{"formula": "δ-GeS2", "sg": "I41/acd, tetragonal", "xc": "r2SCAN and r2SCAN+rVV10", "highest longitudinal-optic (LO) polar mode frequency [cm^-1]": 433}
{"formula": "γ-O8P2Zn3", "sg": "P21/c, monoclinic", "case": "p-type carriers", "xc": "HSE06 + SOC", "S (900 K, doping 1e+18 cm⁻³) [μV/K]": 793, "S (900 K, doping 1e+19 cm⁻³) [μV/K]": 595, "S (900 K, doping 1e+20 cm⁻³) [μV/K]": 397, "S (900 K, doping 1e+21 cm⁻³) [μV/K]": 205}
{"formula": "SrSn(AsO4)2", "sg": "C2/m", "xc": "r2SCAN", "remark": "has imaginary modes", "ε∞": 3.06, "refraction index": 1.75, "birefringence magnitude": 0.034, "normal-incidence reflectance below the band gap": 0.074, "electronic polarisability [Å³ per formula unit]": 16.7, "highest longitudinal-optic (LO) polar mode frequency [cm^-1]": 949}
{"formula": "C15 Al2Sc", "sg": "Fd-3m, cubic", "xc": "r2SCAN", "Drude plasma energy [eV]": 4.2, "square root of the mean-square Fermi velocity [×10⁶ m/s]": 0.46, "Allen–Dynes logarithmically averaged phonon energy [meV]": 26, "λ-weighted rms phonon frequency √⟨ω²⟩ [meV]": 29, "electron-phonon coupling constant λ times mean square phonon energy [meV²]": 210, "energy below which phonons contribute 50% of the EPC constant λ [meV]": 26}
{"formula": "Ba2BiInSe5", "sg": "Cmc21", "xc": "HSE06 + SOC", "σ/τ (undoped, 900 K) [×10¹⁸ per Ω m s]": 0.00030}
{"formula": "BaHI", "sg": "P4/nmm", "xc": "r2SCAN+rVV10", "root-mean-square displacement of Ba along one axis at 298 K [Å]": 0.112, "root-mean-square displacement of H along one axis at 298 K [Å]": 0.173, "root-mean-square displacement of I along one axis at 298 K [Å]": 0.124}
{"formula": "BiSb7Te12", "sg": "C2/m, monoclinic", "case": "p-type carriers", "xc": "r2SCAN + SOC", "remark": "The undoped crystal's own electrons and holes change the coefficient by 10 μV/K or more up to 10¹⁸ per cm³ at 300 K, up to 10¹⁹ at 600 K and up to 10²⁰ at 900 K, and the second set's often at heavier doping and lower temperature too. Those values hang on the gap, and on giving electrons and holes the same relaxation time. r2SCAN usually makes a gap too narrow. In the DFT code and without spin-orbit coupling, HSE06 gives these bands a gap of 0.48 eV", "S (900 K, doping 1e+18 cm⁻³) [μV/K]": 49, "S (900 K, doping 1e+19 cm⁻³) [μV/K]": 77, "S (900 K, doping 1e+20 cm⁻³) [μV/K]": 180, "S (900 K, doping 1e+21 cm⁻³) [μV/K]": 73}
{"formula": "CoGe2", "sg": "Cmce, orthorhombic", "experimental value": "CoGe2 (phase not stated): resistivity 35 μΩ cm", "xc": "r2SCAN", "ρa(300 K) [uOhm cm]": 95, "electrical resistivity along the b axis at room temperature [uOhm cm]": 13, "c-axis resistivity at room temperature [uOhm cm]": 13}
{"formula": "HfO4Sn", "sg": "I41md, tetragonal", "xc": "r2SCAN", "frequency of the strongest IR mode [cm^-1]": 375, "infrared intensity IIR of the strongest IR-active phonon [km/mol]": 1961, "total integrated IR intensity [km/mol]": 6051, "highest longitudinal-optic (LO) polar mode frequency [cm^-1]": 733}
{"formula": "half-Heusler GeIrNb", "xc": "r2SCAN", "averaged LO-phonon energy ELO [meV]": 33}
{"formula": "CaSc2Te4", "sg": "P2/m, monoclinic", "xc": "r2SCAN + SOC", "remark": "The undoped crystal's own electrons and holes change the coefficient by 10 μV/K or more up to 10¹⁸ per cm³ at 300 K, up to 10¹⁹ at 600 K and up to 10²⁰ at 900 K, and the second set's often at heavier doping and lower temperature too. Those values hang on the gap, and on giving electrons and holes the same relaxation time. r2SCAN usually makes a gap too narrow. HSE06 gives these bands a gap of 0.54 eV", "intrinsic carrier density at room temperature [cm⁻³]": 1.9e+17, "intrinsic carrier density at 600 K [cm⁻³]": 4e+18, "intrinsic carrier density at 900 K [cm⁻³]": 1.6e+19}
{"formula": "3R-MoSeS", "sg": "R3m", "xc": "r2SCAN", "remark": "signs depend on the cell's orientation", "SHG coefficient d33 [pm/V]": 33.5, "SHG coefficient d22 [pm/V]": -1.33, "SHG coefficient d31 [pm/V]": -1.05}